Relaxed structures from a DFT study of these cases:
- an N dangling bond (backed by three Ga) with added F near the interface of SiO2 on the polar faces of Al0.25Ga0.75N
- an N dangling bond (backed by three Ga) near the interface of SiO2 on the polar faces of Al0.25Ga0.75N

They can include metastable forms and reference structures, such as a clean host or a free molecule. Learned potentials proposed many of the starting structures, and made any amorphous part.

A periodic cell (Al20FGa59H5N75O73Si33, charge -2), relaxed in r2SCAN:
266
Lattice="11.4786 0 0 -0.4415 11.4701 0 0.8757 -0.6175 24.9292" pbc="T T T"
N 8.49 7.187 0.494
N 2.271 8.844 0.472
N 4.615 11.028 0.594
N 9.373 4.159 0.688
N 6.207 4.906 0.709
N 3.272 5.726 0.686
N 0.159 6.434 0.694
N 5.42 7.931 0.695
N 7.222 1.888 0.849
N 7.768 10.324 0.832
N 1.82 0.383 0.912
N 10.352 1.126 0.945
N 0.963 3.365 0.87
N 10.732 9.557 0.85
Ga 7.99 5.406 1.231
Ga 1.936 7.005 1.237
Ga 10.292 7.699 1.219
Ga 4.079 9.275 1.217
Ga 6.767 0.083 1.347
Ga 3.726 0.83 1.29
Ga 2.793 3.93 1.269
Ga 11.135 4.695 1.332
Al 4.97 6.165 1.347
Ga 7.196 8.514 1.299
Al 1.025 10.046 1.316
Ga 8.99 2.392 1.404
Ga 5.877 3.157 1.427
Al 9.464 10.848 1.433
Al 0.568 1.644 1.498
N 4.11 2.626 1.459
N 8.013 5.457 3.23
N 10.253 7.711 3.21
N 4.088 9.188 3.229
N 1.059 9.954 3.228
N 6.753 0.076 3.303
N 3.677 0.722 3.33
N 11.124 4.691 3.286
N 4.982 6.203 3.268
N 1.944 7.017 3.253
N 7.139 8.479 3.256
N 9.42 10.783 3.312
N 0.601 1.629 3.357
N 8.964 2.394 3.352
N 5.974 3.22 3.406
N 2.715 4.045 3.353
Ga 4.088 2.644 3.593
Al 5.401 7.96 3.847
Ga 1.92 0.299 3.889
Ga 10.3 1.117 3.923
Ga 1.011 3.446 3.925
Ga 9.357 4.208 3.904
Al 6.3 4.966 3.899
Al 3.225 5.734 3.878
Ga 0.151 6.471 3.85
Ga 8.494 7.215 3.87
Al 2.36 8.744 3.874
Ga 10.751 9.483 3.856
Ga 7.634 10.265 3.901
Ga 4.553 10.981 3.918
Ga 7.187 1.873 3.951
N 1.899 0.324 5.848
N 4.091 2.638 5.785
N 6.301 4.974 5.812
N 3.211 5.758 5.808
N 0.162 6.443 5.848
N 8.496 7.235 5.838
N 5.393 8.014 5.774
N 2.379 8.727 5.818
N 10.742 9.499 5.816
N 10.283 1.103 5.866
N 7.17 1.822 5.902
N 0.959 3.437 5.878
N 9.412 4.209 5.867
N 7.597 10.295 5.869
N 4.584 10.984 5.9
Ga 3.688 0.861 6.399
Ga 0.584 1.623 6.441
Ga 8.946 2.394 6.435
Ga 5.841 3.169 6.411
Ga 2.78 3.927 6.372
Al 11.156 4.688 6.432
Al 1.905 6.967 6.406
Ga 10.274 7.723 6.431
Al 4.12 9.24 6.436
Ga 1.03 10.014 6.435
Ga 9.398 10.773 6.424
Al 6.741 0.077 6.464
Ga 8.048 5.451 6.497
Ga 4.984 6.234 6.479
Ga 7.149 8.493 6.475
N 11.154 4.662 8.329
N 1.903 6.95 8.327
N 6.737 0.097 8.369
N 3.648 0.877 8.407
N 0.611 1.577 8.398
N 8.948 2.383 8.366
N 5.838 3.218 8.415
N 2.791 3.907 8.357
N 10.24 7.75 8.389
N 4.153 9.211 8.363
N 1.031 10.072 8.422
N 9.399 10.765 8.37
N 8.008 5.433 8.464
N 5.037 6.235 8.497
N 7.106 8.469 8.455
Ga 10.276 1.1 8.944
Al 4.096 2.668 8.903
Ga 0.088 6.454 8.919
Ga 2.361 8.746 8.898
Al 1.923 0.368 8.965
Ga 7.175 1.906 8.992
Ga 1.017 3.39 8.995
Ga 9.389 4.159 9.002
Ga 3.253 5.663 9.004
Ga 10.721 9.518 9.015
Ga 7.622 10.271 8.982
Ga 4.535 11.03 8.981
Al 6.294 4.933 9.111
Ga 8.48 7.224 9.089
Al 5.399 7.992 9.142
N 4.065 2.706 10.766
N 0.126 6.486 10.85
N 1.934 0.377 10.933
N 10.27 1.113 10.858
N 9.413 4.097 10.924
N 2.329 8.69 10.863
N 7.652 10.28 10.907
N 7.235 1.902 10.954
N 0.977 3.307 10.956
N 3.182 5.711 11.016
N 8.505 7.228 11.04
N 10.75 9.558 11.021
N 4.506 11.004 10.988
N 6.297 4.917 11.09
N 5.322 8.065 11.141
Al 1.851 6.942 11.161
Ga 3.745 0.956 11.372
Ga 1.081 10.04 11.377
Ga 6.756 0.11 11.508
Al 0.518 1.546 11.516
Al 8.993 2.361 11.537
Ga 11.181 4.666 11.496
Ga 9.386 10.831 11.498
Ga 5.804 3.069 11.576
Ga 2.729 3.875 11.646
Ga 8.142 5.394 11.663
Ga 10.296 7.724 11.72
Ga 7.193 8.53 11.679
Al 3.931 9.322 11.688
Ga 4.958 6.202 11.792
O 11.712 0.989 13.148
O 5.161 2.046 13.06
O 9.291 2.139 13.237
H 2.787 3.756 13.167
O 11.403 5.135 13.238
H 10.519 7.86 13.23
O 2.899 9.648 13.176
O 6.917 -0.107 13.28
O 8.713 5.267 13.381
O 7.541 8.904 13.45
O 5.002 6.046 13.628
O 9.09 11.046 13.698
Si 10.297 1.093 13.929
Si 7.513 10.403 14.025
Si 10.109 5.234 14.181
Si 5.285 2.285 14.664
O 6.445 3.437 14.836
O 3.339 7.659 14.812
Si 3.117 9.245 14.758
Si 4.214 6.314 15.01
O 4.478 10.006 15.11
O 3.799 2.678 15.185
O 10.214 3.996 15.217
O 10.141 6.544 15.178
O 3.073 5.181 15.278
O 10.648 1.454 15.468
O 5.707 1.026 15.576
O 7.014 10.5 15.571
O 1.217 3.202 15.688
O 1.91 9.551 15.808
Si 2.755 3.705 15.859
O 7.838 5.553 15.948
Si 5.48 10.944 15.946
Si 11.123 2.936 15.996
Si 7.206 4.042 16.134
Si 9.019 6.655 16.32
O 5.164 6.495 16.354
O 8.689 8.25 16.552
O 10.948 9.68 16.688
O 8.227 2.961 16.776
O 6.037 4.213 17.248
Si 1.012 9.403 17.167
O 3.032 3.745 17.431
Si 9.505 9.387 17.397
O 5.072 10.669 17.473
O 10.713 3.042 17.571
Si 5.678 5.721 17.718
O 8.616 10.717 17.706
O 9.559 6.175 17.77
O 1.101 7.943 17.919
Si 9.17 2.942 18.109
O 1.514 10.55 18.22
O 7.007 6.263 18.529
Si 3.19 4.597 18.781
O 4.454 5.619 18.751
O 9.016 1.572 18.927
O 1.892 5.55 18.943
O 9.916 8.886 18.884
Si 5.473 -0.405 19.043
Si 8.524 5.772 18.958
Si 8.551 0.038 19.059
O 8.686 4.156 19.082
O 4.564 0.924 19.248
O 6.989 0.005 19.349
Si 1.443 7.069 19.278
Si 1.754 -0.362 19.748
O 3.443 3.444 19.866
O 4.537 9.741 19.86
O 2.133 1.194 19.952
O 2.676 7.836 19.977
O 11.253 10.87 20.137
Si 3.607 1.87 20.185
Si 10.042 9.819 20.219
O 8.995 6.499 20.31
O 11.656 6.855 20.288
O 8.746 10.757 20.344
Si 3.323 9.107 20.747
O 2.204 10.275 20.797
Si 10.28 7.108 21.101
O 10.191 8.706 21.35
O 4.233 1.892 21.656
O 5.745 -0.17 22.173
O 3.64 8.621 22.257
O 10.147 6.451 22.596
Si 5.199 1.229 22.767
O 5.546 4.503 22.886
O 2.767 5.018 23.007
O 6.164 8.625 23.152
O 11.508 4.274 23.314
O 1.438 7.417 23.301
O 10.22 1.93 23.372
O 8.795 4.12 23.366
O 7.431 6.303 23.407
O 8.185 -0.566 23.544
O 1.569 0.874 23.497
O 6.418 2.027 23.454
O 8.8 8.357 23.532
Ga 5.994 10.358 23.541
Ga 1.208 5.615 23.647
O 4.642 6.605 23.629
Si 2.69 8.37 23.581
O 10.331 10.39 23.607
Ga 6.994 3.804 23.672
Si 4.207 4.916 23.714
Si 8.974 6.772 23.688
O 2.043 9.88 23.657
Si 10.211 3.475 23.8
Si 6.113 7.212 23.834
O 4.158 0.618 23.916
Ga 11.3 0.617 23.902
Si 8.863 9.879 23.991
Si 2.711 -0.061 24.094
F 3.91 3.204 24.111
H 8.067 1.243 24.753
H 1.862 2.697 24.776
H 11.58 9.021 24.756

A periodic cell (Al20FGa59H5N75O73Si33, charge -1, net moment 1 μB), relaxed in r2SCAN:
266
Lattice="11.4786 0 0 -0.4415 11.4701 0 0.8757 -0.6175 24.9292" pbc="T T T"
N 8.5 7.181 0.492
N 2.282 8.842 0.47
N 4.631 11.022 0.594
N 9.385 4.155 0.693
N 6.216 4.902 0.719
N 3.284 5.724 0.699
N 0.169 6.433 0.694
N 5.431 7.93 0.697
N 7.783 10.321 0.839
N 1.839 0.384 0.912
N 10.363 1.121 0.943
N 7.236 1.886 0.857
N 0.974 3.365 0.878
N 10.743 9.555 0.854
N 4.135 2.618 1.181
Ga 8.007 5.408 1.232
Ga 1.942 7.009 1.235
Ga 10.302 7.697 1.221
Ga 4.091 9.267 1.214
Ga 6.786 0.074 1.345
Ga 3.732 0.783 1.279
Ga 2.776 3.957 1.289
Ga 11.141 4.699 1.334
Ga 7.211 8.511 1.3
Al 1.035 10.041 1.31
Ga 9.01 2.389 1.406
Ga 5.92 3.164 1.436
Al 4.984 6.171 1.351
Al 9.478 10.844 1.439
Al 0.575 1.64 1.493
N 8.025 5.445 3.234
N 10.27 7.712 3.212
N 4.1 9.211 3.23
N 1.089 9.966 3.225
N 6.77 0.079 3.302
N 3.715 0.819 3.296
N 2.791 3.988 3.33
N 11.157 4.687 3.289
N 4.999 6.21 3.27
N 1.965 7.005 3.254
N 7.156 8.479 3.259
N 9.437 10.785 3.317
N 0.613 1.63 3.352
N 8.968 2.398 3.354
N 5.916 3.202 3.388
Ga 1.941 0.314 3.88
Ga 10.312 1.115 3.934
Ga 4.109 2.65 3.886
Ga 1.034 3.436 3.925
Ga 9.382 4.207 3.913
Al 6.308 4.969 3.898
Al 3.251 5.727 3.875
Ga 0.165 6.475 3.861
Ga 8.509 7.214 3.88
Al 5.417 7.973 3.854
Al 2.377 8.742 3.88
Ga 10.771 9.487 3.864
Ga 7.653 10.265 3.911
Ga 4.569 11.004 3.911
Ga 7.198 1.87 3.952
N 1.931 0.33 5.833
N 6.319 4.965 5.807
N 3.227 5.747 5.8
N 8.517 7.238 5.844
N 5.411 8.017 5.777
N 2.4 8.729 5.817
N 10.767 9.504 5.819
N 10.308 1.104 5.873
N 7.184 1.831 5.899
N 4.111 2.64 5.859
N 0.988 3.438 5.873
N 9.434 4.208 5.871
N 0.181 6.444 5.851
N 7.617 10.301 5.876
N 4.596 10.997 5.889
Ga 8.971 2.393 6.447
Ga 2.78 3.947 6.43
Al 11.178 4.689 6.441
Al 1.924 6.971 6.41
Ga 10.297 7.731 6.449
Al 4.138 9.245 6.444
Ga 1.052 10.02 6.448
Ga 9.423 10.772 6.444
Al 6.76 0.08 6.475
Ga 3.698 0.838 6.458
Ga 0.61 1.619 6.459
Ga 5.886 3.178 6.467
Ga 8.071 5.455 6.505
Ga 5.003 6.236 6.484
Ga 7.17 8.497 6.487
N 11.179 4.66 8.334
N 1.927 6.952 8.323
N 6.758 0.1 8.378
N 3.67 0.879 8.428
N 0.644 1.571 8.412
N 8.971 2.379 8.373
N 5.861 3.22 8.435
N 2.809 3.909 8.381
N 10.271 7.761 8.405
N 4.176 9.222 8.367
N 1.062 10.084 8.423
N 9.432 10.76 8.387
N 8.031 5.437 8.467
N 5.058 6.238 8.495
N 7.129 8.473 8.463
Al 4.114 2.669 8.931
Ga 0.114 6.455 8.931
Ga 2.379 8.751 8.91
Al 1.953 0.363 9.028
Ga 10.305 1.098 8.963
Ga 7.202 1.903 9.015
Ga 1.031 3.385 9.023
Ga 9.412 4.159 9.011
Ga 3.273 5.673 9.021
Ga 7.652 10.274 8.998
Ga 4.558 11.035 9.016
Al 6.316 4.942 9.125
Ga 8.509 7.232 9.1
Al 5.419 7.998 9.147
Ga 10.771 9.527 9.061
N 4.085 2.718 10.776
N 10.297 1.113 10.873
N 9.432 4.097 10.928
N 0.151 6.482 10.86
N 2.358 8.681 10.857
N 7.687 10.283 10.921
N 1.984 0.381 10.988
N 7.254 1.907 10.972
N 0.993 3.302 10.976
N 3.203 5.712 11.017
N 8.532 7.237 11.047
N 4.531 11.014 11.013
N 6.316 4.923 11.095
N 5.341 8.069 11.149
N 10.818 9.569 11.068
Al 1.874 6.944 11.175
Ga 6.79 0.107 11.523
Ga 3.797 0.987 11.48
Ga 11.199 4.665 11.511
Ga 1.166 10.043 11.538
Ga 9.428 10.826 11.522
Al 0.546 1.534 11.552
Al 9.018 2.362 11.553
Ga 5.82 3.074 11.578
Ga 2.747 3.883 11.653
Ga 8.161 5.399 11.661
Ga 10.328 7.731 11.736
Ga 7.215 8.533 11.692
Al 3.943 9.328 11.667
Ga 4.974 6.204 11.801
O 5.092 1.987 13.039
O 2.731 9.73 13.121
O 11.713 0.949 13.172
O 9.309 2.127 13.248
H 2.798 3.775 13.173
H 10.537 7.849 13.25
O 6.939 -0.074 13.297
O 11.402 5.131 13.252
O 8.708 5.254 13.377
O 7.521 8.91 13.465
O 4.995 6.012 13.631
O 9.085 11.033 13.75
Si 10.298 1.076 13.957
Si 7.499 10.406 14.052
Si 10.1 5.231 14.185
Si 5.23 2.274 14.648
O 3.308 7.686 14.64
Si 3.036 9.268 14.696
O 6.411 3.413 14.776
Si 4.166 6.343 14.975
O 4.412 10.039 14.974
O 3.756 2.715 15.155
O 10.178 3.994 15.219
O 10.119 6.544 15.173
O 3.019 5.223 15.275
O 10.642 1.454 15.491
O 5.636 1.023 15.574
O 6.934 10.48 15.581
O 1.179 3.228 15.694
Si 2.715 3.737 15.849
O 1.896 9.527 15.815
O 7.783 5.577 15.897
Si 5.392 10.928 15.902
Si 11.089 2.946 16.011
Si 7.151 4.064 16.074
O 5.081 6.571 16.336
Si 8.975 6.66 16.293
O 8.66 8.258 16.522
O 8.163 2.994 16.745
O 10.941 9.654 16.661
O 5.954 4.258 17.154
Si 0.991 9.381 17.171
O 3.002 3.752 17.418
Si 9.492 9.384 17.362
O 4.91 10.614 17.403
O 10.65 3.055 17.578
O 8.633 10.736 17.645
Si 5.615 5.755 17.674
O 9.496 6.17 17.747
O 1.087 7.92 17.914
Si 9.096 2.958 18.085
O 1.48 10.528 18.231
O 6.948 6.276 18.49
O 4.41 5.626 18.729
Si 3.16 4.589 18.774
O 8.918 1.581 18.887
Si 8.458 5.778 18.933
O 9.89 8.891 18.857
Si 5.405 -0.446 18.974
Si 8.509 0.03 18.986
O 1.852 5.525 18.965
O 8.606 4.162 19.068
O 6.941 -0.076 19.212
O 4.54 0.904 19.225
Si 1.407 7.049 19.279
Si 1.719 -0.378 19.758
O 3.432 3.428 19.848
O 4.488 9.722 19.835
O 2.118 1.174 19.964
O 2.635 7.808 19.997
O 11.217 10.865 20.149
Si 3.595 1.853 20.167
Si 9.992 9.825 20.192
O 8.936 6.5 20.288
O 11.604 6.861 20.272
O 8.697 10.77 20.289
Si 3.288 9.09 20.739
O 2.165 10.253 20.809
Si 10.223 7.112 21.072
O 10.11 8.709 21.328
O 4.241 1.882 21.637
O 5.778 -0.167 22.152
O 3.636 8.623 22.253
O 10.122 6.448 22.571
Si 5.208 1.221 22.743
O 5.547 4.49 22.889
O 2.77 4.997 23.026
O 6.159 8.62 23.154
O 11.507 4.275 23.315
O 1.44 7.41 23.304
O 10.22 1.923 23.382
O 8.798 4.114 23.378
O 7.429 6.291 23.414
O 1.575 0.879 23.51
O 6.404 2.021 23.48
O 8.788 8.349 23.55
Ga 6.011 10.356 23.521
O 8.198 -0.565 23.561
Ga 1.209 5.612 23.642
O 4.647 6.596 23.637
Si 2.691 8.366 23.575
O 10.344 10.376 23.609
Ga 7.001 3.801 23.666
Si 4.214 4.913 23.718
Si 8.973 6.763 23.683
O 2.033 9.871 23.67
Si 10.217 3.47 23.801
Si 6.117 7.208 23.834
O 4.169 0.594 23.893
Ga 11.304 0.607 23.893
Si 8.875 9.871 23.995
Si 2.716 -0.067 24.085
F 3.919 3.191 24.131
H 8.078 1.246 24.76
H 1.881 2.701 24.783
H 11.588 9.019 24.759

A periodic cell (Al20FGa59H5N75O73Si33, charge +1, net moment 1 μB), relaxed in r2SCAN:
266
Lattice="11.4786 0 0 -0.4415 11.4701 0 0.8757 -0.6175 24.9292" pbc="T T T"
N 2.301 8.828 0.441
N 8.496 7.17 0.483
N 4.643 11.041 0.583
N 9.397 4.149 0.668
N 6.23 4.894 0.699
N 3.311 5.699 0.709
N 0.169 6.43 0.695
N 5.43 7.929 0.674
N 1.88 0.391 0.84
N 7.223 1.895 0.836
N 10.746 9.547 0.847
N 7.796 10.323 0.838
N 10.386 1.124 0.916
N 1.022 3.396 0.87
N 4.038 2.685 1.016
Ga 8.03 5.401 1.241
Ga 10.296 7.696 1.23
Ga 4.099 9.28 1.218
Ga 3.729 0.777 1.291
Ga 11.136 4.695 1.345
Ga 1.926 7.028 1.26
Ga 7.229 8.514 1.304
Al 1.042 10.044 1.277
Ga 6.805 0.075 1.351
Ga 9.019 2.383 1.392
Ga 5.908 3.168 1.425
Al 5.021 6.176 1.372
Al 9.492 10.849 1.439
Al 0.603 1.647 1.452
Ga 2.709 4.043 1.523
N 8.025 5.445 3.226
N 1.974 7.014 3.249
N 10.275 7.715 3.209
N 4.107 9.226 3.216
N 1.102 9.983 3.194
N 6.777 0.088 3.294
N 3.729 0.859 3.26
N 0.629 1.644 3.316
N 8.971 2.404 3.335
N 5.889 3.202 3.349
N 11.161 4.69 3.288
N 5.004 6.22 3.27
N 7.162 8.485 3.251
N 9.447 10.795 3.309
N 2.788 4.018 3.424
Ga 1.947 0.327 3.876
Ga 10.323 1.123 3.929
Ga 7.202 1.877 3.949
Ga 4.115 2.657 3.946
Ga 9.383 4.208 3.922
Al 6.311 4.97 3.905
Al 3.264 5.769 3.935
Ga 0.163 6.481 3.879
Ga 8.514 7.219 3.889
Al 5.428 7.99 3.866
Al 2.381 8.763 3.881
Ga 10.782 9.498 3.863
Ga 7.665 10.274 3.917
Ga 4.577 11.022 3.913
Ga 1.007 3.431 3.971
N 1.94 0.343 5.819
N 6.322 4.969 5.802
N 3.235 5.768 5.828
N 8.523 7.246 5.843
N 5.416 8.029 5.776
N 2.404 8.742 5.808
N 10.775 9.514 5.811
N 10.317 1.116 5.864
N 7.187 1.845 5.887
N 4.114 2.651 5.879
N 0.987 3.445 5.894
N 9.438 4.216 5.869
N 0.187 6.453 5.852
N 7.623 10.312 5.872
N 4.598 11.011 5.877
Al 1.926 6.99 6.432
Al 6.765 0.092 6.48
Ga 3.7 0.842 6.482
Ga 0.615 1.62 6.481
Ga 8.977 2.4 6.455
Ga 5.897 3.187 6.491
Ga 2.78 3.963 6.457
Al 11.178 4.702 6.461
Ga 8.075 5.464 6.513
Ga 5.016 6.25 6.507
Ga 10.303 7.746 6.46
Ga 7.177 8.509 6.497
Al 4.142 9.258 6.452
Ga 1.057 10.034 6.457
Ga 9.432 10.782 6.45
N 11.181 4.673 8.346
N 1.929 6.966 8.331
N 6.762 0.111 8.378
N 3.674 0.889 8.435
N 0.651 1.577 8.422
N 8.976 2.387 8.377
N 5.866 3.228 8.444
N 2.812 3.921 8.393
N 10.278 7.776 8.41
N 4.181 9.235 8.367
N 1.069 10.098 8.423
N 9.441 10.771 8.388
N 8.035 5.447 8.469
N 5.064 6.248 8.501
N 7.135 8.484 8.464
Al 4.117 2.677 8.947
Ga 0.12 6.469 8.948
Ga 2.383 8.765 8.925
Ga 10.31 1.105 8.98
Ga 7.208 1.909 9.03
Ga 1.034 3.392 9.038
Ga 9.414 4.169 9.021
Ga 3.275 5.688 9.036
Ga 7.661 10.286 9.007
Ga 4.563 11.046 9.032
Al 1.96 0.371 9.056
Al 6.32 4.951 9.137
Ga 8.516 7.245 9.105
Ga 10.782 9.543 9.082
Al 5.423 8.011 9.156
N 4.086 2.731 10.785
N 10.3 1.122 10.885
N 9.438 4.103 10.938
N 0.155 6.495 10.874
N 2.363 8.692 10.86
N 7.697 10.292 10.926
N 1.995 0.394 11.006
N 7.255 1.916 10.982
N 0.993 3.31 10.985
N 3.205 5.723 11.024
N 4.535 11.026 11.021
N 6.319 4.931 11.1
N 8.537 7.246 11.05
N 10.831 9.585 11.085
Al 1.879 6.959 11.197
N 5.345 8.08 11.151
Ga 6.793 0.113 11.533
Ga 3.808 1.005 11.523
Ga 11.207 4.676 11.521
Al 0.552 1.539 11.571
Al 9.019 2.366 11.572
Ga 5.819 3.082 11.589
Ga 1.185 10.057 11.593
Ga 9.434 10.834 11.554
Ga 2.751 3.895 11.661
Ga 8.154 5.416 11.661
Ga 10.333 7.747 11.747
Ga 7.215 8.545 11.696
Al 3.945 9.34 11.665
Ga 4.974 6.217 11.81
O 5.066 1.967 13.036
O 2.671 9.758 13.11
O 11.713 0.943 13.184
H 2.784 3.785 13.182
O 6.946 -0.066 13.303
O 9.315 2.13 13.262
O 11.404 5.135 13.262
H 10.525 7.858 13.264
O 8.717 5.231 13.37
O 7.525 8.912 13.465
O 4.993 6.014 13.633
O 9.086 11.033 13.753
Si 10.3 1.076 13.974
Si 7.499 10.405 14.059
Si 10.108 5.227 14.199
Si 5.209 2.266 14.648
O 3.279 7.689 14.59
Si 3.007 9.272 14.678
O 6.396 3.399 14.76
O 4.398 10.035 14.908
Si 4.144 6.355 14.964
O 3.742 2.723 15.152
O 10.173 3.995 15.23
O 10.101 6.55 15.165
O 3.002 5.232 15.268
O 10.637 1.453 15.507
O 5.609 1.011 15.572
O 6.913 10.468 15.579
O 1.168 3.231 15.697
Si 2.7 3.746 15.843
O 1.895 9.531 15.821
O 7.763 5.581 15.868
Si 5.364 10.91 15.866
Si 11.083 2.946 16.025
Si 7.129 4.066 16.056
O 5.049 6.599 16.33
Si 8.949 6.664 16.281
O 8.637 8.26 16.509
O 10.929 9.635 16.642
O 8.143 3.007 16.739
O 5.925 4.277 17.126
Si 0.975 9.378 17.163
Si 9.478 9.383 17.343
O 2.984 3.768 17.415
O 4.844 10.567 17.354
O 10.633 3.064 17.587
O 8.632 10.744 17.617
Si 5.594 5.772 17.654
O 9.473 6.17 17.734
O 1.089 7.922 17.914
Si 9.075 2.965 18.079
O 1.439 10.522 18.236
O 6.929 6.284 18.476
O 4.4 5.639 18.726
Si 3.146 4.609 18.764
O 9.871 8.895 18.844
Si 5.367 -0.437 18.9
Si 8.479 0.037 18.943
O 8.897 1.585 18.878
Si 8.435 5.777 18.919
O 1.844 5.542 18.995
O 6.901 -0.053 19.119
O 4.494 0.916 19.139
O 8.577 4.164 19.067
Si 1.394 7.066 19.284
Si 1.665 -0.368 19.748
O 3.413 3.443 19.845
O 4.457 9.774 19.834
O 2.067 1.19 19.921
O 2.611 7.832 20.031
Si 3.548 1.855 20.079
Si 9.94 9.831 20.177
O 11.172 10.868 20.168
O 8.912 6.49 20.285
O 11.586 6.892 20.273
O 8.636 10.765 20.257
Si 3.258 9.135 20.727
O 2.133 10.296 20.819
Si 10.194 7.123 21.051
O 10.042 8.715 21.322
O 4.219 1.819 21.557
O 6.022 -0.167 22.014
O 3.645 8.726 22.264
Si 5.23 1.127 22.568
O 10.12 6.462 22.565
O 5.437 4.29 23.077
O 6.144 8.632 23.129
O 6.447 1.984 23.244
O 1.611 7.242 23.199
O 8.82 4.095 23.336
O 11.513 4.246 23.265
O 2.793 4.637 23.336
O 10.225 1.894 23.376
O 7.416 6.253 23.39
O 1.613 0.865 23.481
O 4.683 6.601 23.543
Si 2.693 8.353 23.547
Ga 6.03 10.36 23.529
O 8.213 -0.559 23.578
O 4.229 0.293 23.628
O 8.731 8.336 23.566
O 10.355 10.35 23.602
Ga 7.062 3.796 23.668
Ga 1.23 5.523 23.669
Si 8.975 6.754 23.672
O 1.894 9.784 23.694
Si 10.236 3.443 23.777
Si 4.237 5.046 23.823
Si 6.159 7.235 23.826
Ga 11.331 0.585 23.862
Si 2.721 -0.147 24.004
Si 8.886 9.863 23.996
F 4.474 2.5 24.591
H 8.101 1.225 24.741
H 1.976 2.787 24.777
H 11.571 9.03 24.756
